crystal	space group	case	theory	remark	extrinsic diffusion activation energy (fixed vacancy concentration) [eV]
Mo2N	I4_1/amd	Ag diffusion by exchange with a vacancy, substitutional on the Mo site, paired with V_Mo	RPBE on r²SCAN geometries	the same calculation in r2SCAN missed its lab check; the host's order may not be its lowest; the perfect host can distort, which makes this less sure; the ideal crystal is unstable in this method; may not be converged with the cell's size	2.88
RuAl	Pm-3m	Ag migration by the vacancy mechanism, on Al's site, paired with a vacancy of Al	optB86b-vdW on r²SCAN geometries	the same calculation in r2SCAN missed its lab check; a structure wasn't relaxed in its final electronic state; a lower, disordered structure isn't counted; an upper bound; the vacancy wasn't relaxed in its final electronic state	2.90
WSi2	I4/mmm	Pt migration by the vacancy mechanism, on Si's site, paired with a vacancy of Si	RPBE on r²SCAN geometries	the same calculation in r2SCAN missed its lab check; may not be converged with the cell's size	0.62
NiAl	Pm-3m	Pt migration by the vacancy mechanism, on Al's site, paired with a vacancy of Al	r²SCAN	this method missed its lab check; an upper bound	2.03
NTa2	P-31m	Mn diffusion by exchange with a vacancy, substitutional on the Ta site, paired with V_Ta	PBEsol on r²SCAN geometries	the same calculation in r2SCAN missed its lab check	2.76
MoP	P-6m2	Al migration by the vacancy mechanism, on P's site, paired with a vacancy of P	PBEsol on r²SCAN geometries	the same calculation in r2SCAN missed its lab check	1.93
CMo	P-6m2	Cu diffusion by exchange with a vacancy, substitutional on the Mo site, paired with V_Mo	PBEsol on r²SCAN geometries	the same calculation in r2SCAN missed its lab check	2.44
NZr	Fm-3m	Cu diffusion by exchange with a vacancy, substitutional on the Zr site, paired with V_Zr	RPBE on r²SCAN geometries	the same calculation in r2SCAN missed its lab check	2.65
Si2Ta	P6_222	Li diffusion by exchange with a vacancy, substitutional on the Si site, paired with V_Si	optB86b-vdW on r²SCAN geometries	the same calculation in r2SCAN missed its lab check; a lower, disordered structure isn't counted	0.72
Al2Cu	I4/mcm	Pd diffusion by exchange with a vacancy, substitutional on the Al site, paired with V_Al	RPBE on r²SCAN geometries	the same calculation in r2SCAN missed its lab check	0.52
HfN	Fm-3m	Li diffusion by exchange with a vacancy, substitutional on the Hf site, paired with V_Hf	optB86b-vdW on r²SCAN geometries	the same calculation in r2SCAN missed its lab check	3.67
MoSi2	I4/mmm	Pt diffusion by exchange with a vacancy, substitutional on the Mo site, paired with V_Mo	optB86b-vdW on r²SCAN geometries	the same calculation in r2SCAN missed its lab check; may not be converged with the cell's size; an upper bound	5.55